- NiTi2O5 (Cmcm), (001) surface, 14.8 Å film: LDA+U magnetic moment 0.2 μ_B/atom
- trigonal Ce2O2S(11-20) surface (P-3m1, #164), 7.8 Å film: GGA-PBEsol magnetic moment 0.4 μ_B/atom
- Sr2NiO3Cl, slab model of the (100) surface, about 8 Å thick: optPBE-vdW magnetic moment 0.1 μ_B/atom
- orthorhombic VRhAs (Pnma, #62): GGA-PBEsol magnetic moment 0.3 μ_B/atom
- tetragonal U2SbN2(1 0 1) surface (I4/mmm, #139), 7.3 Å film: HISS magnetic moment 0.6 μ_B/atom
- hexagonal IrCo(11-20) surface (P-6m2, #187), 7.9 Å film: GGA-PBEsol magnetic moment 0.9 μ_B/atom
- Cs2RuF2I4 (I4/mmm): optB88-vdW magnetic moment 0.2 μ_B/atom
- trigonal ZrW2Cr3N6 (P312, #149): sX-LDA magnetic moment 0.5 μ_B/atom
- gamma-lithium iron dioxide(0 0 1) surface, 8.1 Å film: LDA magnetic moment 0.9 μ_B/atom
- orthorhombic Li2RuSnO6(1 0 0) surface (Pnn2, #34), 9.8 Å film: GGA-PBEsol magnetic moment 0.1 μ_B/atom
- tetragonal MnFe2B (I-4, #82): HSE magnetic moment 2.2 μ_B/atom
- tetragonal CaFeNiSi2(1 0 0) surface (I-4m2, #119), 5.8 Å film: PBEsol+SOC magnetic moment 0.3 μ_B/atom
- monoclinic CuMgP2O7 (C2/c, #15): GGA-PBEsol magnetic moment 0.1 μ_B/atom
- CoAu5, (101) film, about 11 Å thick ({331} on the underlying cubic axes): GGA-PBEsol magnetic moment 0.3 μ_B/atom
- MnFe2CoNi2 (P4/mmm), (110) surface, 6.9 Å film: r²SCAN magnetic moment 2.1 μ_B/atom
- Ti5MoMn6, slab model of the (001) surface, about 12 Å thick ({110} on the underlying cubic axes), with Hf for the outermost Ti: r²SCAN (remark: doubtful) magnetic moment 0.6 μ_B/atom
- tetragonal GdCuOSe(1 0 0) surface (P4/nmm, #129), 5.8 Å film: GGA-PBEsol magnetic moment 1.8 μ_B/atom
- trigonal RuAgCu2(11-20) surface (P3m1, #156), 8.0 Å film: GGA-PBEsol magnetic moment 0.0 μ_B/atom
- HfCrAl4 (Pmma), (001) surface, 6.6 Å film: GGA-PBEsol magnetic moment 0.4 μ_B/atom
- rhombohedral CoPtNi3(11-20) surface (R3m, #160), 7.7 Å film: r²SCAN magnetic moment 0.9 μ_B/atom
- orthorhombic MnFe2Co3(0 1 0) surface (Cmmm, #65), 6.0 Å film: HSE magnetic moment 2.6 μ_B/atom
- cubic CrIr3(3 1 1) surface (Pm-3m, #221), 6.8 Å film: r²SCAN magnetic moment 0.6 μ_B/atom
- monoclinic FeCo4Pd5PtCu (Pm, #6): r²SCAN magnetic moment 1.1 μ_B/atom
- FrCrSe2, slab model of the (11-20) surface, about 8 Å thick (on the ordered crystal's own axes), with Cs for the outermost Fr: GGA-PBEsol magnetic moment 0.8 μ_B/atom
- hexagonal Co3Al(11-20) surface (P-6m2, #187), 7.7 Å film: WC magnetic moment 1.0 μ_B/atom
- cubic CrRh3 (Pm-3m, #221): OFR2 magnetic moment 0.3 μ_B/atom
- FePd6Au5 (Cmmm), (010) surface, 6.0 Å film: GGA-PBEsol magnetic moment 0.4 μ_B/atom
- tetragonal TiHg (P4/mmm, #123): vdW-DF-cx (remark: doubtful) magnetic moment 0.4 μ_B/atom
- Nb2TiVS2O6 (Amm2): r²SCAN magnetic moment 0.2 μ_B/atom
- Rh3Ni4, (001) film, about 12 Å thick ({100} on the underlying cubic axes), with Ru for the outermost Rh: HISS magnetic moment 1.3 μ_B/atom
- trigonal Ru2Co(0001) surface (P-3m1, #164), 18.9 Å film: optB88-vdW magnetic moment 0.3 μ_B/atom
- MnAl3 (Fmmm): LDA magnetic moment 0.4 μ_B/atom